Computed values

crystal & case & theory & remark & result \\
\hline
Si on Ga's site with added H near the interface of Si3N4 on the polar faces of GaN & 0.8 Å into the GaN from interface 1, the Ga face, (0001), of GaN against Si3N4 & DFT-HSE06 & one site in one model; this method missed its lab check & isotropic part of the 69Ga hyperfine tensor at the atom with the largest spin, charge state +1 3466.9 MHz \\
an As vacancy with added 2 H near the interface of Al2O3 on Ga-terminated GaAs(001) & 1.7 Å into the GaAs from interface 1, the upper cation-terminated (001) face of GaAs against Al2O3 & DFT-HSE06 & one site in one model; this method missed its lab check & isotropic part of the 69Ga hyperfine tensor at the atom with the largest spin, charge state 0 573.0 MHz \\